## RuCp2 adsorbed on bare β-Si3N4(0001), coverage 0.67 per nm², intact
r2SCAN+rVV10 results
remark: partly dissociated, with a bond stretched by over 18%; the surface is metastable, as it has a lower form
shortest Ru-N bond length between adsorbate and surface: 2.18 angstrom
largest change in Ru-C bond length on adsorption: 1.686 angstrom